{"formula": "monoclinic ZrO2", "sg": "P21/c", "case": "Cl on O's site next to a vacancy of O, charge 0, spin 1/2, on the O site with 3 Zr at a mean 2.09 Å and the O site with 3 Zr at a mean 2.09 Å, about C1 symmetry, nucleus: Zr with 7 O at 2.06 to 2.25 Å, 3.36 Å from the atom with the most spin", "xc": "HSE", "remark": "hardly checked against measurements for such a metal; much of the isotropic part may be the PAW potential's error; the isotropic part is numerically unsure by about 3 MHz; the orbital term is left out, and may be large; the isotropic part lacks core polarization", "isotropic ⁹¹Zr hyperfine coupling a [MHz]": -5.87}